First-principles data

r²SCAN gives gamma′-PdFe₃N an rms Fermi velocity of 2.84 10⁵ m/s and a majority-minus-minority spin difference in the squared Drude plasma frequency Δ(ω_p²) of -3.7 eV².
r²SCAN gives PdCo₃N [Pm3̄m] an rms Fermi velocity of 2.05 10⁵ m/s and a majority-minus-minority spin difference in the squared Drude plasma frequency Δ(ω_p²) of 0.3 eV².
r²SCAN predicts that NiScP [Pnma] has an rms Fermi velocity of 2.72 10⁵ m/s.
r²SCAN predicts that GaIr₂Li [Fm3̄m] has an rms Fermi velocity of 6.75 10⁵ m/s.